Calculated properties

TiVWMoS$_{8}$ (space group Pmm2, #25) by DFT (LDA) (remark: doubtful: it includes the strain energy of another functional's geometry) => alloy formation enthalpy from the Pmm2 parent compounds V$_{2}$WMoS$_{8}$ and Ti$_{2}$WMoS$_{8}$ 2.732 meV atom⁻¹